Simulation summary

Calculations on rhombohedral ordered In0.5GaAl0.5O3 [R3, rhombohedral] with DFT (r2SCAN) (remark: doubtful) yield a hole mass (harmonic mean over directions) of 1.692 m_e.

Calculations on rhombohedral B2S3 [R-3c, rhombohedral] with r2SCAN+rVV10 yield a hole mass (harmonic mean over directions) of 0.563 m_e.

Calculations on a sheet of TiHf2S4Se2 with DFT (PBE) yield a hole mass (harmonic mean over directions) of 0.178 m_e.

With DFT (PBEsol), we obtain for cubic Rb2AgInF6 [Fm-3m, cubic] (at the lattice parameters of Cs2AgInF6) (remark: doubtful) a hole mass (harmonic mean over directions) of 1.943 m_e.